Calculated properties

formula & case & functional & remark & result \\
\hline
an In vacancy with added 2 H near the interface of amorphous Al2O3 on bixbyite In2O3(001) & 3.7 Å into the bixbyite In2O3 from interface 1 & HSE06 & one site in one model & net spin moment (charge state +1) 2 μB; largest Hirshfeld spin of one atom, on O (charge state +1) 0.88 μB \\
one C atom + pristine 1L-WS$_{2}$ (1H phase, no substrate) & in the landing configuration & HSE06-D3(BJ) on r2SCAN+rVV10 geometries & - & net spin moment 2 μB; computed gap between the filled and empty levels at Γ (in a periodic sheet of 81 atoms) 2.12 eV \\
missing O atom near the interface of SiO$_{2}$ on a relaxed Si$_{0.25}$Ge$_{0.75}$(001) substrate & site in the amorphous SiO$_{2}$ film, 1.5 Å off interface 1, CN = 2 (Si) & HSE06 & one site in one model & net spin moment (charge state +2) 0.00 μB; shortest distance across the vacancy, Si-Si (charge state +2) 4.42 Å \\
N_O substitutional defect near the SiO$_{2}$/GaN interface, polar-face model & amorphous SiO$_{2}$ on GaN(0001) (Ga face), interface no. 1, 5.8 Å from the interface into the SiO$_{2}$, site with 2 Si nearest neighbours & HSE06 & one site in one model & net spin moment (charge state +1) 2 μB; length of the N atom's shortest bond, to Si (charge state +1) 1.839 Å; intrinsic atomic orbital (IAO) charge of the N atom (charge state +1) -0.32 e; largest Hirshfeld spin of one atom, on N (charge state +1) 1.58 μB \\
C on O's site with added H near the interface of amorphous Al2O3 on β-Ga2O3(-201) & 0.8 Å into the β-Ga2O3 from interface 1 & HSE06 & one site in one model & net spin moment (charge state 0) 1 μB; largest Hirshfeld spin of one atom, on C (charge state 0) 0.56 μB \\
Si$_{4}$O$_{5}$N$_{2}$/Si(001) & Si dangling bond (backed by three Si, a model of the Pb1 centre) with added S near the interface, located in Si, interface 2 at a distance of 1.1 Å & HSE06 & one site in one model; the passivant also bonds to other atoms & net spin moment (charge state 0) 1 μB; length of the S atom's shortest bond, to Si (charge state 0) 2.088 Å; intrinsic atomic orbital (IAO) charge of the S atom (charge state 0) -0.31 e; largest Hirshfeld spin of one atom, on S (charge state 0) 0.20 μB \\
near-interfacial O vacancy in the Al$_{2}$O$_{3}$/GaAs(001) heterostructure (Ga-terminated substrate) & 0.1 Å into the amorphous Al2O3 from interface 2, the lower cation-terminated (001) face of GaAs against Al2O3, at a site bonded to 1 Al + 2 Ga & HSE06 & one site in one model & net spin moment (charge state -2) 0.00 μB; shortest distance across the vacancy, Al-Ga (charge state -2) 2.49 Å \\
an O vacancy with added Cl near the interface of orthorhombic Hf0.5Zr0.5O2(100) on amorphous Al2O3 & 0.0 Å into the amorphous Al2O3 from interface 1 & HSE06 & one site in one model & net spin moment (charge state 0) 1 μB; length of the Cl atom's shortest bond, to Al (charge state 0) 2.372 Å; intrinsic atomic orbital (IAO) charge of the Cl atom (charge state 0) -0.03 e; largest Hirshfeld spin of one atom, on Zr (charge state 0) 0.58 μB \\